DFT-PBE run on ordered W0.5Mo0.5Te2, atomically thin sheet, +1.6% biaxial strain in its plane (remark: doubtful: the k-points may have missed a band edge, or a crossing of bands) finished: conduction band minimum below the vacuum level = 3.90 eV
DFT-PBE run on ordered GeS0.5Se0.5, atomically thin sheet, -1.2% biaxial strain in its plane finished: conduction band minimum below the vacuum level = 3.38 eV
PBE+D3(BJ) run on ordered GaSe0.5S0.5, atomically thin sheet (remark: doubtful) finished: conduction band minimum below the vacuum level = 3.69 eV
DFT (LDA) run on HfZrSe4, sheet, +3% uniaxial strain along a shortest lattice vector, other dimensions held finished: conduction band minimum below the vacuum level = 5.33 eV
SCAN run on SnSe2 (tin(IV) selenide), atomically thin sheet finished: conduction band minimum below the vacuum level = 5.21 eV
HSE06@PBE run on ordered InSe0.75S0.25, atomically thin sheet (remark: doubtful) finished: conduction band minimum below the vacuum level = 4.14 eV
DFT-PBEsol run on SnPtSe4, sheet, +2% biaxial strain in its plane finished: conduction band minimum below the vacuum level = 4.67 eV
MS2 run on Ge4S5Se3, sheet, on the lattice of Sn4S5Se3 (remark: doubtful) finished: conduction band minimum below the vacuum level = 5.88 eV
DFT-PBE run on SnPtS4, atomically thin sheet, +2% biaxial strain in its plane finished: conduction band minimum below the vacuum level = 4.94 eV
HSE06@PBE run on SnGeSeTe, atomically thin sheet, +1.6% uniaxial strain along a shortest lattice vector, other dimensions held (remark: doubtful) finished: conduction band minimum below the vacuum level = 3.13 eV
HSE06@PBE run on SnPbSSe, sheet, +1.5% biaxial strain in its plane (remark: doubtful) finished: conduction band minimum below the vacuum level = 2.70 eV
rSCAN run on ordered In0.5Ga0.5Se, atomically thin sheet (remark: doubtful) finished: conduction band minimum below the vacuum level = 4.41 eV
r2SCAN+D3(BJ) run on GeP (germanium phosphide), atomically thin sheet finished: conduction band minimum below the vacuum level = 3.89 eV
DFT (LDA) run on GeCrTe3, sheet finished: conduction band minimum below the vacuum level = 4.94 eV
HSE06@PBE run on Pb3ICl5, sheet (remark: doubtful) finished: conduction band minimum below the vacuum level = 3.76 eV
HSEsol run on ordered SnS1.25Se0.75, atomically thin sheet, -0.5% uniaxial strain in its plane, at right angles to a shortest lattice vector (remark: doubtful) finished: conduction band minimum below the vacuum level = 4.92 eV
DFT (r2SCAN) run on CdS (cadmium sulphide), atomically thin sheet finished: conduction band minimum below the vacuum level = 4.22 eV
DFT-PBEsol run on ordered Ge0.5Sn0.5Se2, atomically thin sheet finished: conduction band minimum below the vacuum level = 5.52 eV
DFT-PBEsol run on Ga2TeSe, sheet, +1% uniaxial strain in its plane, at right angles to a shortest lattice vector (remark: doubtful) finished: conduction band minimum below the vacuum level = 4.23 eV
RPBE run on Bi2As2SeTe2S3, atomically thin sheet (remark: doubtful) finished: conduction band minimum below the vacuum level = 4.83 eV
LDA+U run on MnCl3, sheet finished: conduction band minimum below the vacuum level = 6.51 eV
HSEsol run on CuF2 (cupric fluoride), atomically thin sheet finished: conduction band minimum below the vacuum level = 5.19 eV
HSE06@PBE run on ordered WS1.5Se0.5, atomically thin sheet (remark: doubtful) finished: conduction band minimum below the vacuum level = 3.06 eV
BLYP run on InGaSSe, atomically thin sheet (remark: doubtful) finished: conduction band minimum below the vacuum level = 4.49 eV
HSE06@PBE run on PbBi2Se4, atomically thin sheet, +2% uniaxial strain in its plane, at right angles to a shortest lattice vector finished: conduction band minimum below the vacuum level = 5.00 eV
DFT-PBE run on P2Se3 (diphosphorus triselenide), atomically thin sheet finished: conduction band minimum below the vacuum level = 3.61 eV
DFT-PBE run on GaTe (gallium(II) telluride), atomically thin sheet, +6% uniaxial strain in its plane, at right angles to a shortest lattice vector finished: conduction band minimum below the vacuum level = 4.22 eV
DFT (LDA) run on Ba2SnGeS4, atomically thin sheet (remark: doubtful) finished: conduction band minimum below the vacuum level = 2.52 eV
DFT-PBEsol run on WTeSe, atomically thin sheet finished: conduction band minimum below the vacuum level = 3.44 eV
DFT-PBE run on ordered SnS1.5Se0.5, atomically thin sheet, +1% biaxial strain in its plane (remark: doubtful) finished: conduction band minimum below the vacuum level = 4.99 eV
PBE+D3(BJ) run on Tl2Ga2SSe3, sheet (remark: doubtful) finished: conduction band minimum below the vacuum level = 5.33 eV
RPBE run on Sb2Se3, sheet finished: conduction band minimum below the vacuum level = 4.20 eV